Simulation summary

H loss from cyclo[C(CHCH)CH(O)CHCHCHCH]* to the surface, giving cyclo[C(CHC)CH(O)CHCHCHCH]* + H*, on Ru(10-15) was studied in RPBE//rev-vdW-DF2 (remark: not checked against measurements), where its reaction energy with each species adsorbed separately equals -0.83 eV.